First-principles data

## Cl2GeP2Si in Pmm2, No. 25
r2SCAN+D3(BJ) results
density: 2.740 g/cm³
mean distance to the nearest neighbour: 2.250 Å
lattice constant a: 3.525 Å
lattice constant b: 3.567 Å
lattice constant c: 11.26 Å
mean distance from the P site to its 2 nearest neighbours: 2.182 Å

## Cu6TaNbTe8 in P-42m
PET-MAD-S 1.6 (machine-learned potential) results
bulk modulus: 34 GPa